DFT results

SnPbSi (P-3m1)
functional: r²SCAN
density of electronic states g(E) within roughly 0.2 eV on either side of the Fermi level: 0.180 states/eV per atom

Y2HfTi3Ir4 (C222), -0.8% uniaxial strain along [100]
functional: PBEsol
density of electronic states g(E) within roughly 0.2 eV on either side of the Fermi level: 0.969 states/eV per atom
energy difference ΔE with respect to the unstrained lattice: 0.565 meV/atom
uniaxial normal stress (compression negative): -1.071 GPa

Ba2MgIn3 (Cm)
functional: PBEsol
density of electronic states g(E) within roughly 0.2 eV on either side of the Fermi level: 0.572 states/eV per atom
arithmetic mean of the Voigt and Reuss shear moduli: 20.61 GPa
polycrystalline Young's modulus (Hill): 51.14 GPa
Drude plasma energy ħω_p averaged over directions: 2.611 eV
ρ × λ (directional average): 29.70 10⁻¹⁶ Ω m²
Poisson's ratio from the Hill-averaged bulk and shear moduli: 0.241

YPt2Au3 (Imm2)
functional: PBEsol
density of electronic states g(E) within roughly 0.2 eV on either side of the Fermi level: 0.290 states/eV per atom
Drude plasma energy ħω_p averaged over directions: 3.463 eV
ρ × λ (directional average): 22.69 10⁻¹⁶ Ω m²

VRhSb (F-43m), under 2.5 GPa pressure
functional: PBEsol
density of electronic states g(E) within roughly 0.2 eV on either side of the Fermi level: 0.888 states/eV per atom
average vF: 1.717 10⁵ m/s
DOS spin polarization near EF: 99.35 %
largest local spin magnetic moment μ_spin: 1.091 μ_B

PdAl2 (P-62m)
functional: HSE06
density of electronic states g(E) within roughly 0.2 eV on either side of the Fermi level: 0.264 states/eV per atom

Y4BiP2Se (P2/m)
functional: BEEF-vdW
density of electronic states g(E) within roughly 0.2 eV on either side of the Fermi level: 0.300 states/eV per atom

Y2ZnSi2 (Immm)
functional: LDA
density of electronic states g(E) within roughly 0.2 eV on either side of the Fermi level: 0.715 states/eV per atom

HfMoSi (Fmmm)
functional: PBEsol
density of electronic states g(E) within roughly 0.2 eV on either side of the Fermi level: 0.717 states/eV per atom
arithmetic mean of the Voigt and Reuss shear moduli: 112.2 GPa
polycrystalline Young's modulus (Hill): 281.5 GPa
Drude plasma energy ħω_p averaged over directions: 3.672 eV
ρ × λ (directional average): 13.68 10⁻¹⁶ Ω m²
Poisson's ratio from the Hill-averaged bulk and shear moduli: 0.255

CaBi (P63/mmc)
functional: LDA
density of electronic states g(E) within roughly 0.2 eV on either side of the Fermi level: 0.333 states/eV per atom
average vF: 7.806 10⁵ m/s

MoPd5 (Cmmm)
functional: HSE06
density of electronic states g(E) within roughly 0.2 eV on either side of the Fermi level: 0.549 states/eV per atom

AuNi2In (I-4m2)
functional: BEEF-vdW
density of electronic states g(E) within roughly 0.2 eV on either side of the Fermi level: 0.632 states/eV per atom
average vF: 4.551 10⁵ m/s
Drude plasma energy ħω_p averaged over directions: 5.108 eV
intraband plasma frequency ωp (E ∥ ab): 4.614 eV
c-axis unscreened plasma energy: 5.976 eV
ρ × λ (directional average): 10.27 10⁻¹⁶ Ω m²

Mn2FeIn (P4/mmm)
functional: LDA (VWN)
density of electronic states g(E) within roughly 0.2 eV on either side of the Fermi level: 1.116 states/eV per atom
average vF: 2.202 10⁵ m/s
DOS spin polarization near EF: 11.87 %
largest local spin magnetic moment μ_spin: 2.374 μ_B

ε-Cu3Sn (Pmmn), -2.4% equibiaxial strain in (010)
functional: TM
density of electronic states g(E) within roughly 0.2 eV on either side of the Fermi level: 0.249 states/eV per atom

In4NAs3 (Amm2), -0.75% equibiaxial strain in (001)
functional: MS2
density of electronic states g(E) within roughly 0.2 eV on either side of the Fermi level: 0.146 states/eV per atom

LaYCuZn (F-43m)
functional: SOGGA
density of electronic states g(E) within roughly 0.2 eV on either side of the Fermi level: 0.995 states/eV per atom
average vF: 3.169 10⁵ m/s
arithmetic mean of the Voigt and Reuss shear moduli: 27.86 GPa
polycrystalline Young's modulus (Hill): 72.69 GPa
elastic constant C11: 88.73 GPa
elastic constant C12: 48.62 GPa

Mg2Ga (P-62m)
functional: PBEsol
density of electronic states g(E) within roughly 0.2 eV on either side of the Fermi level: 0.314 states/eV per atom

SrCuZn2Sn (Imm2), in the SrAuZn2Sn lattice
functional: N12
density of electronic states g(E) within roughly 0.2 eV on either side of the Fermi level: 0.473 states/eV per atom

D0a NbNi3
functional: r²SCAN
density of electronic states g(E) within roughly 0.2 eV on either side of the Fermi level: 0.627 states/eV per atom

Ti3Pd5 (P4/mmm), -1.5% equibiaxial strain in (001)
functional: PBEsol
density of electronic states g(E) within roughly 0.2 eV on either side of the Fermi level: 0.736 states/eV per atom
energy difference ΔE with respect to the unstrained lattice: 5.876 meV/atom
mean in-plane normal stress in the tension-positive convention: -3.995 GPa

SrPtAl2Si (I4mm)
functional: r²SCAN
density of electronic states g(E) within roughly 0.2 eV on either side of the Fermi level: 0.343 states/eV per atom
Drude plasma energy ħω_p averaged over directions: 4.771 eV
intraband plasma frequency ωp (E ∥ ab): 5.073 eV
c-axis unscreened plasma energy: 4.102 eV
ρ × λ (directional average): 15.52 10⁻¹⁶ Ω m²
in-plane ρλ product: 13.86 10⁻¹⁶ Ω m²

SrHfPt2 (P4/mmm)
functional: HISS
density of electronic states g(E) within roughly 0.2 eV on either side of the Fermi level: 0.407 states/eV per atom
average vF: 5.836 10⁵ m/s
arithmetic mean of the Voigt and Reuss shear moduli: 41.97 GPa
polycrystalline Young's modulus (Hill): 110.2 GPa
elastic constant C11: 171.4 GPa
elastic constant C12: 73.50 GPa

YNiZn4 (R3m), in the YPdZn4 lattice
functional: LAK
density of electronic states g(E) within roughly 0.2 eV on either side of the Fermi level: 0.531 states/eV per atom

Ir2TiGa (Fm-3m)
functional: r²SCAN
density of electronic states g(E) within roughly 0.2 eV on either side of the Fermi level: 1.235 states/eV per atom
average vF: 1.936 10⁵ m/s
Drude plasma energy ħω_p averaged over directions: 3.358 eV
ρ × λ (directional average): 10.00 10⁻¹⁶ Ω m²

Mo2Si (P-62m)
functional: r²SCAN
density of electronic states g(E) within roughly 0.2 eV on either side of the Fermi level: 0.564 states/eV per atom

CaYC4 (Cmmm)
functional: HSEsol
density of electronic states g(E) within roughly 0.2 eV on either side of the Fermi level: 0.127 states/eV per atom

MnSeTe (P3m1)
functional: LDA
density of electronic states g(E) within roughly 0.2 eV on either side of the Fermi level: 0.640 states/eV per atom
average vF: 3.119 10⁵ m/s
DOS spin polarization near EF: -3.02 %
largest local spin magnetic moment μ_spin: 3.080 μ_B

SiGe4C (P3m1), under 3 GPa pressure
functional: HSE06
density of electronic states g(E) within roughly 0.2 eV on either side of the Fermi level: 0.055 states/eV per atom

AgVGe (P4/nmm), in the MgVGe lattice
functional: r2SCAN+D3(BJ)-ATM
density of electronic states g(E) within roughly 0.2 eV on either side of the Fermi level: 0.913 states/eV per atom

Mg3Zr (P4/mmm)
functional: HSE06
density of electronic states g(E) within roughly 0.2 eV on either side of the Fermi level: 0.468 states/eV per atom
average vF: 6.599 10⁵ m/s

YLa2Ga3 (P4/mmm)
functional: PBEsol
density of electronic states g(E) within roughly 0.2 eV on either side of the Fermi level: 0.511 states/eV per atom
arithmetic mean of the Voigt and Reuss shear moduli: 32.85 GPa
polycrystalline Young's modulus (Hill): 83.91 GPa
elastic constant C11: 86.38 GPa
elastic constant C12: 50.91 GPa
elastic constant C13: 50.14 GPa

Sr2Ir2GaSn (P4mm)
functional: r²SCAN
density of electronic states g(E) within roughly 0.2 eV on either side of the Fermi level: 0.506 states/eV per atom
Drude plasma energy ħω_p averaged over directions: 2.882 eV
intraband plasma frequency ωp (E ∥ ab): 2.973 eV
c-axis unscreened plasma energy: 2.690 eV
ρ × λ (directional average): 23.78 10⁻¹⁶ Ω m²
in-plane ρλ product: 21.96 10⁻¹⁶ Ω m²